First-principles data

According to DFT (LDA), trigonal Al2NP (space group P3m1, trigonal) (shear strain of +6.75% between the [0001] and [1-100] directions) has an energy relative to the unstrained cell of 9.722 meV/atom and a shear stress of 3.041 GPa.